Computed values

At the r²SCAN+D4 level, a tellurium substitutional on bromine (3-fold site) in Ba₄SbBr₅ (C2/m) (site fraction 1/15) shows a calculated largest eigenvalue gap in the neighborhood of the Fermi level of 1.918 eV and a calculated HOMO-LUMO gap of 0.000 eV.
According to r²SCAN, IrPt(001) surface (I4₁/amd) (film thickness 11.6 Å) has an avg. NN distance r_NN of 2.693 Å, a separation of the film's two opposite outermost atomic planes of 9.742 Å and a shortest interatomic distance of 2.638 Å.
At the PET-OMat-S (machine-learned potential) level, La₆PtSe₅(010) surface (C2/m) (film thickness 6.4 Å) shows a surface energy γ of 0.7 J/m^2.
At the HSE level, Ru₂CoNi₂Al₅(110) surface (P4/mmm) (film thickness 6.2 Å) shows a magnetic moment per atom of 0.1 μB/atom.
According to optPBE-vdW, V₃PdCu(110) surface (I4mm) (film thickness 8.5 Å) has a DOS within ~0.2 eV of E_F of 1.039 states/eV per atom.
At the GGA-PBEsol level, Cu6ZnO8 (I4/mmm) shows a DOS within ~0.4 eV of E_F of 0.469 states/eV per atom.
According to r²SCAN, Ga substituting for Al in H6AlO4I (C2/c) (1 in 4) has a substitutional energy of 3.3 eV.
At the GGA-PBEsol level, a (101) film of YNi2Cu4 (about 8 Å thick (on the ordered crystal's own axes)) shows a WF of 4.7 eV.